Calculated properties

Within DFT (r2SCAN), Zr5Pb3 (P63/mcm) is found to have a lattice parameter a of 8.623 Å and a c-axis length of 5.870 Å. Experiment gives it a = 8.53 Å (Mn5Si3 type).

Within DFT (r2SCAN), Ba4CaZn (P4/mmm) is found to have a DOS within ~0.4 eV of E_F of 1.319 states/eV per atom, a polycrystalline shear modulus in the Voigt-Reuss-Hill approximation of 6.98 GPa, an E_Hill of 17.52 GPa, an elastic modulus C11 of 26.49 GPa, an elastic modulus C12 of 2.05 GPa and an elastic modulus C13 of 8.27 GPa.

Sc2InAl2N5 (Imm2) was studied in LC-ωPBE, where its computed widest DOS gap near the Fermi level E_F equals 7.586 eV and its computed energy separation between the highest filled and lowest empty states equals 7.586 eV.

An indium-for-copper substitution in Ag2AlCuSe4 (I-4) (substituted fraction x = 1/4) was studied in EV93, where its DOS within ~0.4 eV of E_F equals 0.553 states/eV per atom.

Within r2SCAN+rVV10, the CN2Ti3 (001) surface (Cmcm) (8.5-Å-thick slab) is found to have a γ_surf of 1.8 J/m².

Within DD-RSH-CAM, S substituting for O (site 1 of 3) in MgO (Ibam) (1 in 24) is found to have a computed widest DOS gap near the Fermi level E_F of 6.341 eV and a computed energy separation between the highest filled and lowest empty states of 6.341 eV. When undoped MgO (magnesia, Fm-3m) is measured, the band gap is 7.8 eV.

Se substituting for As (next to 4 In) in In3Ga2As2Sb3 (C2) (1 in 6) was studied in SCAN+rVV10 (remark: doubtful: it includes the strain energy of another functional's geometry), where its substitutional energy equals 0.0 eV.

Within HISS, the ilmenite nickel titanium oxide (11-20) surface (10.0-Å-thick slab) (remark: not the ground state) is found to have a magnetization M of 0.4 μB per atom.